Calculated properties

According to LAK on r2SCAN geometries, an O atom (bonded to 1 Ga and 2 Zn; 2.63 Å from the defect) at an O vacancy (charge 0; the missing O was bonded to 3 Ga and 1 Zn; nearest metals Ga at 1.6 Å, Ga at 1.7 Å, Ga at 2.1 Å, Zn at 2.4 Å and Ga at 3.1 Å) in amorphous Ga-Zn oxide (Ga:Zn = 1:2) (remark: such values missed their lab check; a learned potential made the glass) has a C_Q (e²qQ/h) of ¹⁷O of 4.20 MHz.

According to LAK on r2SCAN geometries, an O atom (bonded to 4 Zn; 3.84 Å from the defect) at an O vacancy (charge +2; the missing O was bonded to 1 In and 3 Zn; nearest metals Zn at 2.2 Å, Zn at 2.2 Å, In at 2.6 Å, Zn at 2.6 Å and Zn at 3.5 Å) in amorphous ternary oxide containing indium and zinc in a mole ratio of 1 to 3 (remark: such values missed their lab check; a learned potential made the glass) has a C_Q (e²qQ/h) of ¹⁷O of -1.24 MHz.

According to r²SCAN, an O atom (bonded to 1 Ga and 3 Zn; 3.26 Å from the defect) at interstitial H (charge +1; as a hydroxyl; nearest metals In at 2.7 Å, In at 2.8 Å, Zn at 2.8 Å, Zn at 2.8 Å and Ga at 3.1 Å) in amorphous indium gallium zinc oxide with an atomic ratio of In:Ga:Zn = 2:1:3 (remark: such values missed their lab check; a learned potential made the glass; includes a lasting rearrangement of the glass) has a C_Q (e²qQ/h) of ¹⁷O of -1.04 MHz and an electric field gradient asymmetry parameter of 0.64.

According to LAK on r2SCAN geometries, an O atom (bonded to 3 Ga; 3.73 Å from the defect) at an O vacancy holding one H (charge +1; as H on metal; the missing O was bonded to 2 Ga and 1 Zn; nearest metals Zn at 1.7 Å, Ga at 1.8 Å, Ga at 3.1 Å, Ga at 3.3 Å and Ga at 3.3 Å) in amorphous ternary oxide containing gallium and zinc in a mole ratio of 2 to 1 (remark: such values missed their lab check; a learned potential made the glass) has a C_Q (e²qQ/h) of ¹⁷O of 3.72 MHz.

At the HSE06 on r2SCAN geometries level, an O atom (bonded to 1 Ga and 2 Zn; to 1 Ga and 3 Zn without the defect; 1.77 Å from the defect) at an O vacancy (charge +2; the missing O was bonded to 1 Ga and 2 Zn; nearest metals Ga at 1.8 Å, Zn at 2.1 Å, Zn at 2.5 Å, Zn at 3.2 Å and Zn at 3.6 Å) in amorphous ternary oxide containing gallium and zinc in a mole ratio of 1 to 5 (remark: such values missed their lab check; a learned potential made the glass) shows a C_Q (e²qQ/h) of ¹⁷O of 6.06 MHz.

At the r²SCAN level, an O atom (bonded to 2 In and 2 Zn; 2.76 Å from the defect) at interstitial H (charge +1; as a hydroxyl; nearest metals Zn at 2.4 Å, In at 2.5 Å, In at 2.6 Å, In at 2.7 Å and In at 3.0 Å) in amorphous indium gallium zinc oxide with an atomic ratio of In:Ga:Zn = 5:1:6 (remark: such values missed their lab check; a learned potential made the glass; the structure isn't a minimum in HSE06) shows a C_Q (e²qQ/h) of ¹⁷O of -1.87 MHz and an electric field gradient asymmetry parameter of 0.25.

According to LAK on r2SCAN geometries, an O atom (bonded to 3 Ga at 1.80 to 1.96 Å) in amorphous Ga2O3 (defect-free, quenched sample 8) (remark: such values missed their lab check; a learned potential made the glass) has a C_Q (e²qQ/h) of ¹⁷O of 4.84 MHz.

At the HSE06 on r2SCAN geometries level, an O atom (bonded to 3 In and 1 Zn; 3.14 Å from the defect) at an O vacancy (charge +2; the missing O was bonded to 1 In and 2 Ga; nearest metals Ga at 2.4 Å, In at 2.5 Å, Ga at 3.4 Å, In at 3.4 Å and Ga at 3.4 Å) in amorphous indium gallium zinc oxide with an atomic ratio of In:Ga:Zn = 2:3:1 (remark: such values missed their lab check; a learned potential made the glass; includes a lasting rearrangement of the glass) shows a C_Q (e²qQ/h) of ¹⁷O of -3.19 MHz.

At the HSE06 on r2SCAN geometries level, an O atom (bonded to 1 In and 2 Ga; 2.90 Å from the defect) at an O vacancy (charge 0; the missing O was bonded to 1 In and 2 Ga; nearest metals Ga at 1.5 Å, In at 1.8 Å, Ga at 2.3 Å, Ga at 3.2 Å and Ga at 3.4 Å) in amorphous In-Ga oxide (In:Ga = 1:5) (remark: such values missed their lab check; a learned potential made the glass) shows a C_Q (e²qQ/h) of ¹⁷O of 5.22 MHz.

At the HSE06 on r2SCAN geometries level, an O atom (bonded to 2 In and 1 Ga; 3.93 Å from the defect) at interstitial H (charge -1; as a hydroxyl; nearest metals In at 2.1 Å, In at 2.4 Å, In at 2.4 Å, In at 2.7 Å and In at 2.8 Å) in amorphous ternary oxide containing indium and gallium in a mole ratio of 2 to 1 (remark: such values missed their lab check; a learned potential made the glass; the structure isn't a minimum in HSE06; it may ionize in a larger cell; metals trap two of the electrons, and in HSE06 such forms are almost never as stable as charge +1) shows a C_Q (e²qQ/h) of ¹⁷O of 4.53 MHz.

At the HSE06 on r2SCAN geometries level, an O atom (bonded to 3 In and 1 Zn; 3.89 Å from the defect) at interstitial H (charge -1; as a hydroxyl; nearest metals Zn at 2.4 Å, In at 2.5 Å, Zn at 2.8 Å, Zn at 2.8 Å and Zn at 2.9 Å) in amorphous ternary oxide containing indium and zinc in a mole ratio of 2 to 1 (remark: such values missed their lab check; a learned potential made the glass; it may ionize in a larger cell; metals trap two of the electrons, and in HSE06 such forms are almost never as stable as charge +1; includes a lasting rearrangement of the glass; the sign means little, as η is near 1) shows a C_Q (e²qQ/h) of ¹⁷O of 1.90 MHz.

At the r2SCAN with semicore states level, an O atom (bonded to 2 In and 2 Ga at 1.93 to 2.22 Å) in amorphous ternary oxide containing indium and gallium in a mole ratio of 1 to 1 (defect-free, quenched sample 6) (remark: such values missed their lab check; a learned potential made the glass; the sign means little, as η is near 1) shows a C_Q (e²qQ/h) of ¹⁷O of 1.87 MHz.

According to LAK on r2SCAN geometries, an O atom (bonded to 2 In and 2 Ga; 3.97 Å from the defect) at an O vacancy holding one H (charge -1; as H on metal; the missing O was bonded to 1 In and 3 Zn; nearest metals Zn at 1.7 Å, Zn at 1.9 Å, In at 2.0 Å, Zn at 2.1 Å and Zn at 3.3 Å) in amorphous indium gallium zinc oxide with an atomic ratio of In:Ga:Zn = 3:1:2 (remark: such values missed their lab check; a learned potential made the glass; it may ionize in a larger cell; metals trap two of the electrons, and in HSE06 such forms are almost never as stable as charge +1) has a C_Q (e²qQ/h) of ¹⁷O of 3.68 MHz.

According to HSE06 on r2SCAN geometries, an O atom (bonded to 2 In and 1 Ga; 3.15 Å from the defect) at an O vacancy (charge 0; the missing O was bonded to 3 In and 1 Ga; nearest metals In at 1.9 Å, In at 2.1 Å, In at 2.4 Å, Ga at 2.4 Å and Ga at 3.7 Å) in amorphous indium gallium zinc oxide with an atomic ratio of In:Ga:Zn = 3:2:1 (remark: such values missed their lab check; a learned potential made the glass; it may ionize in a larger cell) has a C_Q (e²qQ/h) of ¹⁷O of 5.19 MHz.

At the LAK on r2SCAN geometries level, an O atom (bonded to 3 Ga; 3.33 Å from the defect) at an O vacancy (charge +2; the missing O was bonded to 1 In and 2 Ga; nearest metals Ga at 2.0 Å, Ga at 2.1 Å, In at 2.2 Å, Ga at 3.3 Å and Ga at 3.5 Å) in amorphous In-Ga oxide (In:Ga = 1:2) (remark: such values missed their lab check; a learned potential made the glass) shows a C_Q (e²qQ/h) of ¹⁷O of 5.68 MHz.

At the LAK on r2SCAN geometries level, an O atom (bonded to 2 In, 1 Ga and 1 Zn; 2.58 Å from the defect) at interstitial H (charge -1; as H on metal; nearest metals Zn at 1.6 Å, In at 1.9 Å, In at 2.3 Å, Zn at 3.0 Å and Zn at 3.5 Å) in amorphous indium gallium zinc oxide with an atomic ratio of In:Ga:Zn = 3:1:1 (remark: such values missed their lab check; a learned potential made the glass; usually not the lowest form at this charge) shows a C_Q (e²qQ/h) of ¹⁷O of -2.04 MHz.